First-principles data

Rh(hfac)(CO)₂/NH₃/H₂ thermal ALD process for Rh on Rh(111), doses: 10 Pa for 2 s then 100 Pa for 10 s then 100 Pa for 10 s, with 5 s purges, hfac: hexafluoroacetylacetonate by a mean-field microkinetic model on RPBE//rev-vdW-DF2 (worse than guessing on published processes) (remark: this model missed its lab check; the model has no sink for the precursor's carbon, so any that stays limits growth; near this end, the cycles swing, perhaps falsely, and their mean is taken) => lowest temperature of the ALD window (scanned from 50 to 400 °C) 300 °C
thermal ALD Ru on Ru(0001), pulse sequence [RuCl₂(CO)₃]2 → O₂ → H₂, doses: 10 Pa for 2 s then 100 Pa for 10 s then 100 Pa for 10 s, with 5 s purges by a mean-field microkinetic model on rev-vdW-DF2 (worse than guessing on published processes) (remark: this model missed its lab check; the model has no sink for the precursor's carbon, so any that stays limits growth; rests on which adsorbates are assumed to crowd each other; the film may be impure; by-products leave only because the model's crowding weakens their binding) => lowest temperature of the ALD window (scanned from 50 to 400 °C) 175 °C